Within r2SCAN+rVV10, RhSn3 [Cmce] is found to have a bulk modulus K of 94 GPa.

Within r2SCAN+rVV10, Sn3PbSe4 [Pm] is found to have a bulk modulus K of 32 GPa.